Calculated properties

- gas-phase reaction of (η5-C5H5)Rh(η2-C2H4)2 with PH₃ to form Rh(C₂H₄)₂(PH₂) and C5H6: transition-state theory with Eckart tunneling on ωB97M-V//ωB97X-D3(BJ) (remark: this method missed its lab check on rates) log10 of the reaction efficiency k/k_coll at 100 °C in the high-pressure limit -25.1, log10 of the reaction efficiency k/k_coll at 200 °C in the high-pressure limit -20.9, log10 of the reaction efficiency k/k_coll at 300 °C in the high-pressure limit -18.0, log10 of the reaction efficiency k/k_coll at 400 °C in the high-pressure limit -16.0
- abstraction Zn(C₂H₅)₂(g) + NH₂(g) → Zn(C₂H₄)(C₂H₅)(g) + NH₃(g): transition-state theory with Eckart tunneling on ωB97M-V//ωB97X-D3(BJ) (remark: overstated, as the saddle lies below the reactants) log10 of the reaction efficiency k/k_coll at 100 °C in the high-pressure limit -1.6, log10 of the reaction efficiency k/k_coll at 200 °C in the high-pressure limit -2.2, log10 of the reaction efficiency k/k_coll at 300 °C in the high-pressure limit -2.6, log10 of the reaction efficiency k/k_coll at 400 °C in the high-pressure limit -2.8
- the gas-phase reaction Si(CH3)3(NHSi(CH3)3) + SiCl(OSiH3)3 → SiCl(CH3)3 + Si(CH3)3(NHSi(OSiH3)3), second reactant: a molecular model of a chloride; surface modeled: silica: transition-state theory with Eckart tunneling on ωB97M-V//ωB97X-D3(BJ) (remark: not checked against measurements; part of the path wasn't followed, so the barrier may be higher) log10 of the reaction efficiency k/k_coll at 100 °C in the high-pressure limit -20.0, log10 of the reaction efficiency k/k_coll at 200 °C in the high-pressure limit -17.7, log10 of the reaction efficiency k/k_coll at 300 °C in the high-pressure limit -16.2, log10 of the reaction efficiency k/k_coll at 400 °C in the high-pressure limit -15.1
- gas-phase conversion of RhCl₃ to Rh(PH₂)Cl₂ via protonolysis by PH₃ with release of HCl: transition-state theory with Eckart tunneling on ωB97M-V//ωB97X-D3(BJ) (remark: this method missed its lab check on rates; in ωB97M-V at 300 °C it's limited by collisions, so only an upper bound; a ground state's spin is unsure; needs a change of spin, so may be far slower; overstated, as the saddle lies below the reactants) log₁₀ reaction probability per collision (100 °C, singlet surface, high-pressure limit) 0.0, log₁₀ reaction probability per collision (200 °C, singlet surface, high-pressure limit) 0.0, log₁₀ reaction probability per collision (300 °C, singlet surface, high-pressure limit) 0.0, log₁₀ reaction probability per collision (400 °C, singlet surface, high-pressure limit) 0.0
- gas-phase abstraction reaction between Ru(CH2CHCHCH2)(PhEt) and F yielding Ru(cyclo[C(CHCH₃)CHCHCHCHCH])(CH₂CHCHCH₂) plus HF, PhEt: ethylbenzene: transition-state theory with Eckart tunneling on ωB97M-V//ωB97X-D3(BJ) (remark: not checked against measurements; in ωB97M-V at 300 °C it's limited by collisions, so only an upper bound; overstated, as the saddle lies below the reactants) log10 of the reaction efficiency k/k_coll at 100 °C in the high-pressure limit 0.0, log10 of the reaction efficiency k/k_coll at 200 °C in the high-pressure limit 0.0, log10 of the reaction efficiency k/k_coll at 300 °C in the high-pressure limit 0.0, log10 of the reaction efficiency k/k_coll at 400 °C in the high-pressure limit 0.0
- protonolysis reaction RhCl₃ + CH₃C(O)OH → Rh(CH₃C(O)O)Cl₂ + HCl in the gas phase: transition-state theory with Eckart tunneling on ωB97M-V//ωB97X-D3(BJ) (remark: this method missed its lab check on rates; a ground state's spin is unsure; needs a change of spin, so may be far slower; overstated, as the saddle lies below the reactants) log₁₀ reaction probability per collision (100 °C, singlet surface, high-pressure limit) -1.1, log₁₀ reaction probability per collision (200 °C, singlet surface, high-pressure limit) -2.1, log₁₀ reaction probability per collision (300 °C, singlet surface, high-pressure limit) -2.7, log₁₀ reaction probability per collision (400 °C, singlet surface, high-pressure limit) -3.1
- the gas-phase ligand exchange SiF3CH2CH3 + Zn(C2H5)2 → SiF2(CH2CH3)2 + Zn(C2H5)F: transition-state theory with Eckart tunneling on ωB97M-V//ωB97X-D3(BJ) (remark: not checked against measurements) log10 of the reaction efficiency k/k_coll at 100 °C in the high-pressure limit -20.6, log10 of the reaction efficiency k/k_coll at 200 °C in the high-pressure limit -17.6, log10 of the reaction efficiency k/k_coll at 300 °C in the high-pressure limit -15.7, log10 of the reaction efficiency k/k_coll at 400 °C in the high-pressure limit -14.3
- exchange reaction SiF₄(g) + SiCl₄(g) → SiClF₃(g) + SiCl₃F(g): transition-state theory with Eckart tunneling on ωB97M-V//ωB97X-D3(BJ) (remark: not checked against measurements) log10 of the reaction efficiency k/k_coll at 100 °C in the high-pressure limit -28.4, log10 of the reaction efficiency k/k_coll at 200 °C in the high-pressure limit -23.4, log10 of the reaction efficiency k/k_coll at 300 °C in the high-pressure limit -20.1, log10 of the reaction efficiency k/k_coll at 400 °C in the high-pressure limit -17.8
- exchange reaction Ti(CH₃)Cl₃(g) + SiH₂Cl₂(g) → TiHCl₃(g) + SiHCl₂CH₃(g): transition-state theory with Eckart tunneling on ωB97M-V//ωB97X-D3(BJ) (remark: not checked against measurements) log10 of the reaction efficiency k/k_coll at 100 °C in the high-pressure limit -22.7, log10 of the reaction efficiency k/k_coll at 200 °C in the high-pressure limit -19.3, log10 of the reaction efficiency k/k_coll at 300 °C in the high-pressure limit -17.1, log10 of the reaction efficiency k/k_coll at 400 °C in the high-pressure limit -15.6
- gas-phase conversion of RuHCl₃ to RuH₂Cl₂ via protonolysis by H₂ with release of HCl: transition-state theory with Eckart tunneling on ωB97M-V//ωB97X-D3(BJ) (remark: this method missed its lab check on rates; a ground state's spin is unsure; needs a change of spin, so may be far slower; a path in another spin may be far faster) log₁₀ reaction probability per collision (100 °C, singlet surface, high-pressure limit) -11.1, log₁₀ reaction probability per collision (200 °C, singlet surface, high-pressure limit) -9.2, log₁₀ reaction probability per collision (300 °C, singlet surface, high-pressure limit) -8.1, log₁₀ reaction probability per collision (400 °C, singlet surface, high-pressure limit) -7.2
- gas-phase Si₂H₆ activation by Cu(acac) leading to the oxidative addition product Cu(SiH₃)₂(acac), acac: acetylacetonate: transition-state theory with Eckart tunneling on ωB97M-V//ωB97X-D3(BJ) (remark: this method missed its lab check on rates; in ωB97M-V at 300 °C it's limited by collisions, so only an upper bound; overstated, as the saddle lies below the reactants; may be far slower at low pressure) log10 of the reaction efficiency k/k_coll at 100 °C in the high-pressure limit 0.0, log10 of the reaction efficiency k/k_coll at 200 °C in the high-pressure limit 0.0, log10 of the reaction efficiency k/k_coll at 300 °C in the high-pressure limit 0.0, log10 of the reaction efficiency k/k_coll at 400 °C in the high-pressure limit -0.1
- gas-phase oxidative addition Mo(EtCp)2 + HCl → MoH(EtCp)2Cl: transition-state theory with Eckart tunneling on ωB97M-V//ωB97X-D3(BJ) (remark: this method missed its lab check on rates; needs a change of spin, so may be far slower; may be far slower at low pressure) log10 reaction probability per collision (100 °C, triplet channel, high-pressure limit) -5.4, log10 reaction probability per collision (200 °C, triplet channel, high-pressure limit) -5.2, log10 reaction probability per collision (300 °C, triplet channel, high-pressure limit) -5.0, log10 reaction probability per collision (400 °C, triplet channel, high-pressure limit) -4.9
- gas-phase conversion of In(CH₃)Cl₂ to InCl₃ via protonolysis by HCl with release of CH₄: transition-state theory with Eckart tunneling on ωB97M-V//ωB97X-D3(BJ) (remark: this method missed its lab check on rates) log10 of the reaction efficiency k/k_coll at 100 °C in the high-pressure limit -12.1, log10 of the reaction efficiency k/k_coll at 200 °C in the high-pressure limit -10.5, log10 of the reaction efficiency k/k_coll at 300 °C in the high-pressure limit -9.4, log10 of the reaction efficiency k/k_coll at 400 °C in the high-pressure limit -8.6
- gas-phase conversion of Ta(CH₃)₂Cl₃ to Ta(CH₃)Cl₄ via protonolysis by HCl with release of CH₄: transition-state theory with Eckart tunneling on ωB97M-V//ωB97X-D3(BJ) (remark: this method missed its lab check on rates) log10 of the reaction efficiency k/k_coll at 100 °C in the high-pressure limit -9.4, log10 of the reaction efficiency k/k_coll at 200 °C in the high-pressure limit -8.3, log10 of the reaction efficiency k/k_coll at 300 °C in the high-pressure limit -7.6, log10 of the reaction efficiency k/k_coll at 400 °C in the high-pressure limit -7.1
- gas-phase conversion of SnCl₄ to Sn(PH₂)Cl₃ via protonolysis by PH₃ with release of HCl: transition-state theory with Eckart tunneling on ωB97M-V//ωB97X-D3(BJ) (remark: this method missed its lab check on rates) log10 of the reaction efficiency k/k_coll at 100 °C in the high-pressure limit -20.3, log10 of the reaction efficiency k/k_coll at 200 °C in the high-pressure limit -16.8, log10 of the reaction efficiency k/k_coll at 300 °C in the high-pressure limit -14.4, log10 of the reaction efficiency k/k_coll at 400 °C in the high-pressure limit -12.7
- exchange reaction ReF₆(g) + Al(CH₃)₂Cl(g) → ReClF₅(g) + Al(CH₃)₂F(g): transition-state theory with Eckart tunneling on ωB97M-V//ωB97X-D3(BJ) (remark: not checked against measurements; overstated, as the saddle lies below the reactants; strong spin-orbit coupling is left out) log10 of the reaction efficiency k/k_coll at 100 °C in the high-pressure limit -6.4, log10 of the reaction efficiency k/k_coll at 200 °C in the high-pressure limit -6.4, log10 of the reaction efficiency k/k_coll at 300 °C in the high-pressure limit -6.3, log10 of the reaction efficiency k/k_coll at 400 °C in the high-pressure limit -6.2
- the gas-phase protolysis Ru(C2H5)Cp(CO)2 + CH3SH → Ru(CH3S)Cp(CO)2 + C2H6: transition-state theory with Eckart tunneling on ωB97M-V//ωB97X-D3(BJ) (remark: this method missed its lab check on rates) log10 of the reaction efficiency k/k_coll at 100 °C in the high-pressure limit -31.2, log10 of the reaction efficiency k/k_coll at 200 °C in the high-pressure limit -25.8, log10 of the reaction efficiency k/k_coll at 300 °C in the high-pressure limit -22.2, log10 of the reaction efficiency k/k_coll at 400 °C in the high-pressure limit -19.7
- gas-phase reaction Ru(C2H5)Cp(CO)2 + Si(CH3)(OSiH3)3 → Ru(C2H5)(CH3)(CO)2 + Si(OSiH3)3(cyclo[CHCHCHCHCH]), second reactant: a molecular model of a methyl; surface modeled: a low-k organosilicate: transition-state theory with Eckart tunneling on ωB97M-V//ωB97X-D3(BJ) (remark: not checked against measurements; another of the model's groups binds in the highest saddle, which may lie too low; part of the path wasn't followed, so the barrier may be higher) log10 of the reaction efficiency k/k_coll at 100 °C in the high-pressure limit -44.0, log10 of the reaction efficiency k/k_coll at 200 °C in the high-pressure limit -36.4, log10 of the reaction efficiency k/k_coll at 300 °C in the high-pressure limit -31.4, log10 of the reaction efficiency k/k_coll at 400 °C in the high-pressure limit -27.8
- gas-phase ligand exchange Ti(CH3)2Cp2 + Si2H6 → TiH(CH3)Cp2 + CH3SiH2SiH3: transition-state theory with Eckart tunneling on ωB97M-V//ωB97X-D3(BJ) (remark: not checked against measurements) log10 of the reaction efficiency k/k_coll at 100 °C in the high-pressure limit -24.7, log10 of the reaction efficiency k/k_coll at 200 °C in the high-pressure limit -20.9, log10 of the reaction efficiency k/k_coll at 300 °C in the high-pressure limit -18.3, log10 of the reaction efficiency k/k_coll at 400 °C in the high-pressure limit -16.6
- gas-phase conversion of WCl₆ to W(CH₃CH₂O)Cl₅ via protonolysis by CH₃CH₂OH with release of HCl: transition-state theory with Eckart tunneling on ωB97M-V//ωB97X-D3(BJ) (ωB97X-V for some structures) (remark: this method missed its lab check on rates; part of the path wasn't followed, so the barrier may be higher) log10 of the reaction efficiency k/k_coll at 100 °C in the high-pressure limit -12.9, log10 of the reaction efficiency k/k_coll at 200 °C in the high-pressure limit -11.2, log10 of the reaction efficiency k/k_coll at 300 °C in the high-pressure limit -10.1, log10 of the reaction efficiency k/k_coll at 400 °C in the high-pressure limit -9.3
- the gas-phase addition WOCl4 + H2S → W(OH)(SH)Cl4: transition-state theory with Eckart tunneling on ωB97M-V//ωB97X-D3(BJ) (remark: not checked against measurements; may be far slower at low pressure) log10 of the reaction efficiency k/k_coll at 100 °C in the high-pressure limit -20.4, log10 of the reaction efficiency k/k_coll at 200 °C in the high-pressure limit -17.1, log10 of the reaction efficiency k/k_coll at 300 °C in the high-pressure limit -14.9, log10 of the reaction efficiency k/k_coll at 400 °C in the high-pressure limit -13.2
- gas-phase abstraction Ru(Me-amd)2(CO)2 + CH3 → Ru(CH3NC(CH3)NCH2)(Me-amd)(CO)2 + CH4, Me-amd: N,N'-dimethylacetamidinate: transition-state theory with Eckart tunneling on ωB97M-V//ωB97X-D3(BJ) (remark: not checked against measurements) log10 of the reaction efficiency k/k_coll at 100 °C in the high-pressure limit -8.2, log10 of the reaction efficiency k/k_coll at 200 °C in the high-pressure limit -7.5, log10 of the reaction efficiency k/k_coll at 300 °C in the high-pressure limit -6.9, log10 of the reaction efficiency k/k_coll at 400 °C in the high-pressure limit -6.5
- gas-phase reaction (C5H5)Ta(CO)4 + CH₃OH → Ta(CH₃O)(CO)₄ + C5H6: transition-state theory with Eckart tunneling on ωB97M-V//ωB97X-D3(BJ) (remark: this method missed its lab check on rates) log10 of the reaction efficiency k/k_coll at 100 °C in the high-pressure limit -22.5, log10 of the reaction efficiency k/k_coll at 200 °C in the high-pressure limit -18.9, log10 of the reaction efficiency k/k_coll at 300 °C in the high-pressure limit -16.6, log10 of the reaction efficiency k/k_coll at 400 °C in the high-pressure limit -14.9
- exchange reaction Ga(C₂H₅)₃(g) + SiCl(CH₃)₃(g) → Ga(C₂H₅)₂Cl(g) + Si(CH₂CH₃)(CH₃)₃(g): transition-state theory with Eckart tunneling on ωB97M-V//ωB97X-D3(BJ) (remark: not checked against measurements) log10 of the reaction efficiency k/k_coll at 100 °C in the high-pressure limit -22.4, log10 of the reaction efficiency k/k_coll at 200 °C in the high-pressure limit -19.2, log10 of the reaction efficiency k/k_coll at 300 °C in the high-pressure limit -17.0, log10 of the reaction efficiency k/k_coll at 400 °C in the high-pressure limit -15.5